Simulation summary

| Compound | Space group | System | Theory | Remark | Calculated energy gap [eV] | experiment |
|---|---|---|---|---|---|---|
| rhombohedral PdO<sub>8</sub>ICl | R3, rhombohedral | - | HSE06 | - | 0.0 | - |
| cubic Na2YAuF6 (sodium yttrium gold fluoride) | Fm-3m, No. 225 | - | PBEsol+SOC | - | 0.5 | - |
| tetragonal HgCdS<sub>2</sub> | P4/mmm, tetragonal | - | r²SCAN | - | 0.0 | - |
| cubic InP | F-43m, cubic | +0.75% strain applied along the [110] axis | HSE06@PBE | - | 1.2 | unstrained InP (sphalerite, F-43m): band gap = 1.35 eV (at Γ) |
| trigonal PbSi<sub>7</sub>C<sub>8</sub> | P3m1, trigonal | - | LDA | doubtful: the gap is so narrow that the bands may be crossed or inverted | 0.1 | - |
| Al6PAs3Sb2 | Cm | at 8 GPa | PBE | - | 0.5 | - |
| rhombohedral In<sub>5</sub>Cl<sub>9</sub> | R-3c, rhombohedral | biaxially strained by +1.2% in the (0001) plane | HSE06 | - | 3.6 | - |
| hexagonal LaYH<sub>6</sub>O<sub>6</sub> | P-6, hexagonal | - | PBEsol | - | 3.7 | - |
| monoclinic GeSi<sub>2</sub>C<sub>2</sub>Sn | Cm, monoclinic | +1.5% biaxial (100) strain at constant perpendicular cell length | PBEsol | - | 0.0 | - |
| monoclinic GaAl<sub>2</sub>BP<sub>4</sub> | Pm, monoclinic | +2% biaxial (001) strain at constant perpendicular cell length | HSE06@PBE | - | 1.7 | - |
| tetragonal CdTeMoO<sub>6</sub> | P-42<sub>1</sub>m, tetragonal | biaxially strained by -4.5% in the (001) plane | HSE06@PBE | - | 4.2 | unstrained CdTeMoO6 (tetragonal, P-421m): band gap = 3.59 eV |
| trigonal SbI<sub>3</sub> | P-31m, trigonal | - | PBE+D3(BJ) | - | 1.7 | SbI3 (R-3): band gap = 2.2 eV |
| rhombohedral ZrTi<sub>4</sub>V<sub>2</sub>N<sub>7</sub> | R3m, rhombohedral | - | WC | - | 0.0 | - |
| MnBr2 | - | sheet | HSE06 | - | 4.2 | - |
| monoclinic As<sub>2</sub>Se<sub>3</sub> | C2/m, monoclinic | biaxially strained by +1.5% in the (100) plane | HSE06@PBE | doubtful: the step to a band edge, which was taken from another method's bands, may not hold here | 0.9 | unstrained As2Se3 (amorphous): optical gap = 1.76 eV (298 K, Tauc gap) |
| hexagonal Ru<sub>2</sub>Co | P6<sub>3</sub>/mmc, hexagonal | - | PBEsol | - | 0.0 | - |